DFT results

Ge self-diffusion along the Σ9 (221)[1-10] symmetric tilt grain boundary in diamond-cubic Ge, charge 0 / DFT-PBEsol (remark: not checked against measurements) / V_Ge migration barrier along [1-10] 0.24 eV / V_Ge migration barrier along [11-4] 0.45 eV / germanium self-interstitial migration barrier, [11-4] direction 0.90 eV